Simulation summary

At the PBEsol level, CsCl-type RhFe shows an elastic Debye temperature of 417.5 K.
According to r2SCAN, ZrTaC2 (P4/mmm) has an elastic Debye temperature of 643.7 K.
At the PBEsol level, Heusler Co2FeGa shows an elastic Debye temperature of 491.7 K.
At the PET-OMAD-S+D3(BJ) (machine-learned potential) level, InGaAlSb3 (Cm, No. 8) shows an elastic Debye temperature of 225.9 K.
At the PBEsol level, Cd4SeSTe2 (P2/m, No. 10) shows an elastic Debye temperature of 223.4 K.
According to PBE, fcc Fe (Fm-3m) (remark: not the ground state) has an elastic Debye temperature of 599.0 K. Experimentally, Fe (α (bcc), Im-3m) has a Debye temperature of 470 K (ferromagnetic).
At the PBE level, SnHfO4 (Cmmm, No. 65) shows an elastic Debye temperature of 492.6 K.
At the r2SCAN level, Al4PAs2Sb (P3m1, No. 156) shows an elastic Debye temperature of 390.4 K.
At the PBE level, Ti2CN (P4/mmm) shows an elastic Debye temperature of 955.8 K.
At the PBEsol level, Sc3InN4 (Pmmm, No. 47) shows an elastic Debye temperature of 728.2 K.
At the PBEsol level, TaNbC2 (Pmma, No. 51) (constrained to the TaNbN2 lattice) shows an elastic Debye temperature of 553.1 K.
At the r2SCAN level, In2GaP2As (P3m1, No. 156) shows an elastic Debye temperature of 311.9 K.